When LiCoAlF6 (P42nm) is calculated with r2SCAN+U, the formation energy from the elements is -3.23 eV per atom. When Ti3Si (Pmmn) is calculated with r2SCAN, the minimum Ti–Ti interatomic distance is 2.67 angstrom and the dNN(Ti–Si) is 2.69 angstrom. We ran r2SCAN on BaCr₂O₇ (C2/c) and found that its average QTAIM charge of Ba is 1.73 e, its average QTAIM charge of Cr is 2.20 e and its average QTAIM charge of O is -0.87 e. When Rh₂HfAl (I4/mmm) is calculated with r2SCAN, the average QTAIM charge of Rh is -1.63 e, the average QTAIM charge of Hf is 1.73 e and the average QTAIM charge of Al is 1.54 e.